First-principles data

* ruthenium [P6₃/mmc], cleavage through a sheet of Fe on Ru sites in the (0001) plane, Γ_Fe = 3.95 nm⁻² (1 per 4 primitive 2D cells), cell charge q = 0, cleaved between atomic planes spaced by 2.13 Å: RPBE on rescaled r2SCAN geometries (remark: not checked against measurements) relaxed work of separation (both faces together) 4.68 J/m²